Calculated properties

tetragonal BeHgS₂ [P4/mmm] by PET-MAD-S 1.6 (machine-learned potential) -> c44 46.23 GPa
Cd2HgS3 [P3m1] by PET-MAD-S 1.6 (machine-learned potential) -> c44 11.43 GPa, Hill-averaged Poisson ratio 0.394, polycrystalline P-wave velocity 3.682 km s⁻¹, transverse sound velocity vt of the polycrystalline aggregate 1.543 km s⁻¹, Debye characteristic temperature from elastic data 176.2 K
trigonal Ta₂AgCu₃ [P3m1] by SevenNet-0 (machine-learned potential) -> c44 38.06 GPa, Hill-averaged Poisson ratio 0.416
trigonal ordered In₀.₅Ga₀.₅As [P3m1] by PET-OMAD-S (machine-learned potential) -> c44 25.48 GPa, Hill-averaged Poisson ratio 0.285, empirically estimated Vickers hardness 4.429 GPa, polycrystalline P-wave velocity 4.231 km s⁻¹, transverse sound velocity vt of the polycrystalline aggregate 2.321 km s⁻¹, Debye characteristic temperature from elastic data 261.8 K
rhombohedral ZnGeN₂ [R3m] by LDA -> c44 75.22 GPa, Hill-averaged Poisson ratio 0.294, polycrystalline P-wave velocity 6.875 km s⁻¹, transverse sound velocity vt of the polycrystalline aggregate 3.713 km s⁻¹, Debye characteristic temperature from elastic data 551.1 K
tetragonal Ga₃PAs₂ [I-4m2], in the unit cell of In₃PAs₂ by PET-OMAD-S (machine-learned potential) -> c44 33.65 GPa, Hill-averaged Poisson ratio 0.002, polycrystalline P-wave velocity 3.921 km s⁻¹, transverse sound velocity vt of the polycrystalline aggregate 2.770 km s⁻¹, Debye characteristic temperature from elastic data 297.1 K
In2GaAlO6 [R3] by SevenNet-l3i5 (machine-learned potential) -> c44 70.20 GPa, Hill-averaged Poisson ratio 0.313, polycrystalline P-wave velocity 6.731 km s⁻¹, transverse sound velocity vt of the polycrystalline aggregate 3.514 km s⁻¹, Debye characteristic temperature from elastic data 522.9 K
tetragonal Hf₂W₃N₅ [I4/mmm] by MACE-MPA-0 (machine-learned potential) -> c44 33.22 GPa, Hill-averaged Poisson ratio 0.377, polycrystalline P-wave velocity 5.255 km s⁻¹, transverse sound velocity vt of the polycrystalline aggregate 2.334 km s⁻¹, Debye characteristic temperature from elastic data 351.1 K
tetragonal Al₃As₂Sb [I-4m2] by PET-OMAD-S (machine-learned potential) -> c44 42.77 GPa, Hill-averaged Poisson ratio 0.273, empirically estimated Vickers hardness 4.889 GPa, polycrystalline P-wave velocity 5.138 km s⁻¹, transverse sound velocity vt of the polycrystalline aggregate 2.872 km s⁻¹, Debye characteristic temperature from elastic data 326.2 K
NaLaSn2O6 [P4/mmm] by SevenNet-0 (machine-learned potential) -> c44 57.67 GPa, Hill-averaged Poisson ratio 0.288, polycrystalline P-wave velocity 6.124 km s⁻¹, transverse sound velocity vt of the polycrystalline aggregate 3.338 km s⁻¹, Debye characteristic temperature from elastic data 464.0 K
V2WHfN4 [P3m1] by PET-OMat-S (machine-learned potential) -> c44 199.0 GPa, Hill-averaged Poisson ratio 0.219, polycrystalline P-wave velocity 7.358 km s⁻¹, transverse sound velocity vt of the polycrystalline aggregate 4.413 km s⁻¹, Debye characteristic temperature from elastic data 677.2 K
hexagonal K₃Br₂I [P-6m2] by SevenNet-0 (machine-learned potential) -> c44 4.78 GPa, Hill-averaged Poisson ratio 0.252, polycrystalline P-wave velocity 2.401 km s⁻¹, transverse sound velocity vt of the polycrystalline aggregate 1.382 km s⁻¹, Debye characteristic temperature from elastic data 131.6 K
trigonal InAl₂P₃ [P3m1] by PET-OMat-S (machine-learned potential) -> c44 35.72 GPa, Hill-averaged Poisson ratio 0.269, empirically estimated Vickers hardness 6.072 GPa, polycrystalline P-wave velocity 6.301 km s⁻¹, transverse sound velocity vt of the polycrystalline aggregate 3.542 km s⁻¹, Debye characteristic temperature from elastic data 415.1 K
Hg2SeTe [P3m1] by Stillinger-Weber (force field) -> c44 14.61 GPa, Hill-averaged Poisson ratio 0.345, polycrystalline P-wave velocity 2.878 km s⁻¹, transverse sound velocity vt of the polycrystalline aggregate 1.401 km s⁻¹, Debye characteristic temperature from elastic data 149.5 K
tetragonal Ni₉Pt₂Mn [P4/mmm] by MACE-MPA-0 (machine-learned potential) -> c44 123.4 GPa
hexagonal CoAl₂Cu [P-6m2] by PET-OMat-S (machine-learned potential) -> c44 52.69 GPa, Hill-averaged Poisson ratio 0.302, polycrystalline P-wave velocity 5.978 km s⁻¹, transverse sound velocity vt of the polycrystalline aggregate 3.185 km s⁻¹, Debye characteristic temperature from elastic data 450.7 K
tetragonal LiZnPSe₄ [I-4] by PET-MAD-S 1.6 (machine-learned potential) -> c44 22.51 GPa, Hill-averaged Poisson ratio 0.266, polycrystalline P-wave velocity 3.498 km s⁻¹, transverse sound velocity vt of the polycrystalline aggregate 1.974 km s⁻¹, Debye characteristic temperature from elastic data 223.8 K
hexagonal W₅MoN₆ [P-6m2] by PET-OMat-S (machine-learned potential) -> c44 84.06 GPa, Hill-averaged Poisson ratio 0.337, polycrystalline P-wave velocity 6.047 km s⁻¹, transverse sound velocity vt of the polycrystalline aggregate 3.000 km s⁻¹, Debye characteristic temperature from elastic data 460.2 K
trigonal CdZn₂Te₃ [P3m1] by Stillinger-Weber (force field) -> c44 16.99 GPa, Hill-averaged Poisson ratio 0.318, polycrystalline P-wave velocity 3.664 km s⁻¹, transverse sound velocity vt of the polycrystalline aggregate 1.892 km s⁻¹, Debye characteristic temperature from elastic data 202.7 K
CuNbO3 [R-3c] by GGA-PBE -> c44 63.02 GPa, max. Γ phonon freq. (computed cell) 756.9 cm^-1, Hill-averaged Poisson ratio 0.384, polycrystalline P-wave velocity 6.790 km s⁻¹, transverse sound velocity vt of the polycrystalline aggregate 2.948 km s⁻¹, Debye characteristic temperature from elastic data 442.0 K
rhombohedral GeSnSSe [R3m] by SevenNet-l3i5 (machine-learned potential) -> c44 19.24 GPa, Hill-averaged Poisson ratio 0.314, polycrystalline P-wave velocity 3.189 km s⁻¹, transverse sound velocity vt of the polycrystalline aggregate 1.661 km s⁻¹, Debye characteristic temperature from elastic data 188.8 K
rhombohedral EuAgO₂ [R-3m] by SevenNet-l3i5 (machine-learned potential) -> c44 9.36 GPa, Hill-averaged Poisson ratio 0.387, polycrystalline P-wave velocity 4.253 km s⁻¹, transverse sound velocity vt of the polycrystalline aggregate 1.826 km s⁻¹, Debye characteristic temperature from elastic data 233.5 K
YScO3 [R-3] by MACE-MPA-0 (machine-learned potential) -> c44 70.94 GPa, Hill-averaged Poisson ratio 0.300, polycrystalline P-wave velocity 7.322 km s⁻¹, transverse sound velocity vt of the polycrystalline aggregate 3.917 km s⁻¹, Debye characteristic temperature from elastic data 549.1 K
rhombohedral MoIr [R-3m] by MACE-MPA-0 (machine-learned potential) -> c44 141.5 GPa, Hill-averaged Poisson ratio 0.299, polycrystalline P-wave velocity 5.522 km s⁻¹, transverse sound velocity vt of the polycrystalline aggregate 2.956 km s⁻¹, Debye characteristic temperature from elastic data 398.5 K